DFT results

AlAs, Al-site Re ($\mathrm{Re_{Al}}$)
functional: DD-RSH-CAM
distance from the Re atom to its nearest neighbour, As (charge -1): 2.41 Å
displacement of the Re atom from the lattice site (charge -1): 0.10 Å

luzonite Ga$_{3}$AlAs$_{4}$ (P$\bar{4}$3m), Al-site Re ($\mathrm{Re_{Al}}$), an ordered alloy
functional: DD-RSH-CAM
distance from the Re atom to its nearest neighbour, As (charge 0): 2.39 Å
displacement of the Re atom from the lattice site (charge 0): 0.01 Å
distance from the Re atom to its nearest neighbour, As (charge -1): 2.39 Å
displacement of the Re atom from the lattice site (charge -1): 0.13 Å